Computed values

According to r2SCAN+rVV10, ZrSn4S8Se2 (P3m1) (+0.5% biaxial strain in the (0001) plane) has a mean electron mass of 0.60 electron masses.
According to LAK, In1 N4 Sc2 Y1 (P2/m) (+3.6% isotropic strain within the (001) plane) has a mean electron mass of 0.38 electron masses.
At the r2SCAN+D3(BJ) level, S (P3221) shows a mean electron mass of 0.64 electron masses.
According to GLLB-SC, ordered Hf0.25Ti0.75O2 (I-42m) (remark: doubtful) has a mean electron mass of 1.75 electron masses.
According to WC, ordered Sn0.5Si0.5O2 (I41/amd) has a mean electron mass of 0.28 electron masses.
At the PBEsol level, Al1 B1 In1 N3 (Cm) shows a mean electron mass of 0.31 electron masses.
According to PBEsol, Bi1 Li1 O7 V2 (C2) (+1.6% strain along the [001] axis, no transverse cell relaxation) (remark: doubtful) has a mean electron mass of 1.96 electron masses.
At the revPBE+D3(BJ) level, orthorhombic tridymite (SiO2) (C2221) (+4.5% uniaxial strain along [010], other dimensions held) shows a mean electron mass of 0.95 electron masses. When SiO2 (amorphous) is measured, the electron mass is 0.5 m_e (film, tunnelling effective mass, thermally grown thin oxide, Fowler-Nordheim tunnelling).
At the LDA level, Ge2 N2 O1 (Cmc21) (+2% isotropic strain within the (001) plane) shows a mean electron mass of 0.31 electron masses.
At the PBE level, Cs1 Na1 Te1 (P4/nmm) shows a mean electron mass of 0.27 electron masses.
According to PBE, ordered Sr0.5Ca0.5CO3 (Pmc21) (+2.25% (001) biaxial strain, out-of-plane dimension fixed) has a mean electron mass of 0.94 electron masses.
At the PBE level, HgP2 (P43212) shows a mean electron mass of 0.19 electron masses.
At the r2SCAN+rVV10 level, O4 Si1 Ti1 (P2) shows a mean electron mass of 1.76 electron masses.
At the r2SCAN level, La1 Na1 Nb1 O6 Sc1 (C2/m) ([100] axis strained uniaxially by +3%) (remark: doubtful) shows a mean electron mass of 0.92 electron masses.
At the LAK level, Rb2CsScF6 (I4/m) shows a mean electron mass of 0.51 electron masses.
According to r2SCAN, MgO (Fm-3m) (+1% uniaxial strain along [111]) has a mean electron mass of 0.35 electron masses.
At the r2SCAN+rVV10 level, ordered BiSbSe1.5S0.5Te (R3m) shows a mean electron mass of 0.15 electron masses.
According to PBE, double perovskite Cs2AgAsCl6 has a mean electron mass of 0.34 electron masses.
According to rev-vdW-DF2, HfSnS3Se (P3m1) has a mean electron mass of 0.43 electron masses.
According to PBEsol, Al1 As2 In2 P1 (P3m1) has a mean electron mass of 0.04 electron masses.
At the PBEsol level, beta-Si3N4 ([1-100] axis strained uniaxially by +2.4%) shows a mean electron mass of 0.49 electron masses. In the lab, Si3N4 (amorphous) shows an electron mass of 0.5 m_e (film, approximate value).
At the GLLB-SC level, ordered Hf0.5Zr0.5O2 (Pc) shows a mean electron mass of 2.27 electron masses.
At the PBE level, KScHf2O6 (Amm2) (remark: doubtful) shows a mean electron mass of 2.29 electron masses.
According to PBE+D3(BJ), ordered GaSe0.5S0.5 (R3m) has a mean electron mass of 0.16 electron masses.
According to PBE, HfZrGe2O8 (I-4) (-1% uniaxial strain along [110]) (remark: doubtful) has a mean electron mass of 0.80 electron masses.
At the r2SCAN+rVV10 level, Cr1 Cs1 Li1 O4 (F-43m) shows a mean electron mass of 3.57 electron masses.
At the LDA level, B3 N8 Ta3 (Pm) shows a mean electron mass of 1.16 electron masses.
At the GFN1-xTB (tight binding) level, ordered W0.75Mo0.25Se2 (Imm2) (-4.5% (010) biaxial strain, out-of-plane dimension fixed) (remark: doubtful) shows a mean electron mass of 0.45 electron masses.
At the r2SCAN level, Ag1 Ca1 La1 O6 Te1 (F-43m) shows a mean electron mass of 0.40 electron masses.
According to SCAN, Hg1 Mg5 Te6 (Cm) has a mean electron mass of 0.20 electron masses.
According to PBE, CsCl-type TlCl has a mean electron mass of 0.22 electron masses. Measurements on TlCl (Pm-3m) find an electron mass of 0.56 m_e (polaron mass, cyclotron resonance).
According to PBEsol, tetragonal PbTiO3 (P4mm) (remark: doubtful) has a mean electron mass of 0.83 electron masses.